{"compound": "Ho-doped antipolar orthorhombic Pbca HfO₂ with 6.25% Ho on the cation sites and 1.56% charge-compensating O vacancies on the O sites", "system": "fully relaxed, single Hf₃₀Ho₂O₆₃ SQS", "method": "r2SCAN+rVV10", "volume per cation site [Å³]": 33.31}